Calculated properties

According to r²SCAN with HSE06 band edges, Cu3Ga in contact with amorphous HfO2 (remark: a learned potential made the glass; doubtful) has a Schottky barrier Φp of 3.85 eV.
According to r²SCAN with HSE06 band edges, CrPt in contact with amorphous SiO2 (remark: a learned potential made the glass; doubtful) has a Schottky barrier Φp of 4.76 eV.
According to r²SCAN with HSE06 band edges, IrW in contact with amorphous SiO2 (remark: a learned potential made the glass; doubtful) has a Schottky barrier Φp of 4.88 eV.
At the r²SCAN with HSE06 band edges level, Mn3Co in contact with amorphous Al2O3 (remark: a learned potential made the glass; doubtful) shows a Schottky barrier Φp of 4.03 eV.
According to r²SCAN with HSE06 band edges, CdIr in contact with amorphous SiO2 (remark: a learned potential made the glass; doubtful) has a Schottky barrier Φp of 5.52 eV.
According to r²SCAN+rVV10 with HSE06 band edges, a Ta(110) contact on Pb2ZrTiO6(110) [perovskite (100)] (remark: this method failed a lab check: a barrier's change between two metals on one substrate) has a Schottky barrier Φp of 3.10 eV.
At the r²SCAN with HSE06 band edges level, Co3Y on amorphous SiO2 (remark: a learned potential made the glass; doubtful) shows a Schottky barrier Φp of 5.93 eV.
At the r²SCAN with HSE06 band edges level, Zr3Pb in contact with amorphous Al2O3 (remark: a learned potential made the glass; doubtful) shows a Schottky barrier Φp of 4.53 eV.
At the r²SCAN with HSE06 band edges level, FeRu in contact with amorphous HfO2 (remark: a learned potential made the glass; doubtful) shows a Schottky barrier Φp of 3.55 eV.
According to r²SCAN with HSE06 band edges, RuTa in contact with amorphous ZrO2 (remark: a learned potential made the glass; doubtful) has a Schottky barrier Φp of 3.79 eV.
At the r²SCAN with HSE06 band edges level, HfPb on amorphous Al2O3 (remark: a learned potential made the glass; doubtful) shows a Schottky barrier Φp of 4.25 eV.
At the r²SCAN with HSE06 band edges level, Pt3Y in contact with amorphous Al2O3 (remark: a learned potential made the glass; doubtful) shows a Schottky barrier Φp of 3.74 eV.